Calculated properties

Q: What does the Bethe-Salpeter equation (on r2SCAN's bands) give for Ba2LuO3Br [P4/nmm] (gap: HSE06)?
A: The Bethe-Salpeter binding energy E$_{b}$ of the first singlet exciton is 0.410 eV and the singlet–triplet exchange splitting of the lowest exciton is 4.0 meV.

Task: estimate the the Bethe-Salpeter equation (on r2SCAN's bands) result for Cs2AgIBr2 [Pnma].
Answer: Bethe-Salpeter binding energy E$_{b}$ of the first singlet exciton 0.789 eV

Task: estimate the the Bethe-Salpeter equation (on r2SCAN's bands) result for pure-silica chabazite (silicon dioxide) [R$\bar{3}$m].
Answer: Bethe-Salpeter binding energy E$_{b}$ of the first singlet exciton 2.053 eV, energy spacing from the lowest singlet exciton (S$_{1}$) to the first nondark one 667 meV and singlet–triplet exchange splitting of the lowest exciton 186.3 meV
Measurements on SiO2 (α-quartz, P3121) find an exciton binding energy of 0.6 eV (single crystal, approximate, absorption edge minus first exciton peak).

Q: What does the Bethe-Salpeter equation (on r2SCAN's bands) give for lithium carbonate (Li$_{2}$CO$_{3}$) [Cmc2$_{1}$]?
A: The Bethe-Salpeter binding energy E$_{b}$ of the first singlet exciton is 3.542 eV, the energy of the first bright exciton relative to the lowest singlet exciton is 2111 meV, the first bright exciton's total oscillator strength is 0.87 per nm³, the f$_{osc}$ (first bright exciton, optimal polarization) is 2.6 per nm³ and the singlet–triplet exchange splitting of the lowest exciton is 276.8 meV.

Task: estimate the the Bethe-Salpeter equation (on r2SCAN's bands) result for F$_{8}$PbRb$_{2}$Th [Pm] (gap: HSE06).
Answer: Bethe-Salpeter binding energy E$_{b}$ of the first singlet exciton 1.541 eV, energy of the first bright exciton relative to the lowest singlet exciton 0.000 meV, first bright exciton's total oscillator strength 2.06 per nm³, f$_{osc}$ (first bright exciton, optimal polarization) 6.2 per nm³ and singlet–triplet exchange splitting of the lowest exciton 706.4 meV

Task: estimate the the Bethe-Salpeter equation (on r2SCAN's bands) result for NaBeAsO4 [I-4] (gap: HSE06).
Answer: Bethe-Salpeter binding energy E$_{b}$ of the first singlet exciton 1.564 eV, energy of the first bright exciton relative to the lowest singlet exciton 476 meV, first bright exciton's total oscillator strength 3.47 per nm³, f$_{osc}$ (first bright exciton, optimal polarization) 10.4 per nm³ and singlet–triplet exchange splitting of the lowest exciton 503.2 meV

Q: What does the Bethe-Salpeter equation (on r2SCAN's bands) give for Cs$_{2}$Hf$_{4}$O$_{9}$ [C2/m]?
A: The Bethe-Salpeter binding energy E$_{b}$ of the first singlet exciton is 0.898 eV, the energy of the first bright exciton relative to the lowest singlet exciton is 53 meV, the energy spacing from the lowest singlet exciton (S$_{1}$) to the first nondark one is 53 meV, the first bright exciton's total oscillator strength is 0.16 per nm³, the f$_{osc}$ (first bright exciton, optimal polarization) is 0.5 per nm³ and the singlet–triplet exchange splitting of the lowest exciton is 28.5 meV.

Task: estimate the the Bethe-Salpeter equation (on r2SCAN's bands) result for CuNbO3 [C2/m].
Answer: Bethe-Salpeter binding energy E$_{b}$ of the first singlet exciton 0.459 eV, energy of the first bright exciton relative to the lowest singlet exciton 20 meV, energy spacing from the lowest singlet exciton (S$_{1}$) to the first nondark one 20 meV, first bright exciton's total oscillator strength 0.14 per nm³, f$_{osc}$ (first bright exciton, optimal polarization) 0.4 per nm³ and singlet–triplet exchange splitting of the lowest exciton 58.8 meV

Q: What does the Bethe-Salpeter equation (on r2SCAN's bands) give for Cl$_{6}$Cs$_{2}$MgSc [P$\bar{6}$m2] (gap: HSE06)?
A: The Bethe-Salpeter binding energy E$_{b}$ of the first singlet exciton is 2.256 eV, the energy of the first bright exciton relative to the lowest singlet exciton is 1572 meV, the first bright exciton's total oscillator strength is 0.12 per nm³, the f$_{osc}$ (first bright exciton, optimal polarization) is 0.2 per nm³ and the singlet–triplet exchange splitting of the lowest exciton is 393.8 meV.

Task: estimate the the Bethe-Salpeter equation (on r2SCAN's bands) result for Ba$_{2}$FLuO$_{3}$ [Pnma].
Answer: Bethe-Salpeter binding energy E$_{b}$ of the first singlet exciton 0.439 eV and energy spacing from the lowest singlet exciton (S$_{1}$) to the first nondark one 2 meV

Q: What does the Bethe-Salpeter equation (on r2SCAN's bands) give for ClCs$_{5}$S$_{2}$ [P2$_{1}$2$_{1}$2$_{1}$] (gap: HSE06)?
A: The Bethe-Salpeter binding energy E$_{b}$ of the first singlet exciton is 0.489 eV.

Task: estimate the the Bethe-Salpeter equation (on r2SCAN's bands) result for AcTaO4 [I41/a] (gap: HSE06).
Answer: Bethe-Salpeter binding energy E$_{b}$ of the first singlet exciton 1.384 eV and singlet–triplet exchange splitting of the lowest exciton 153.9 meV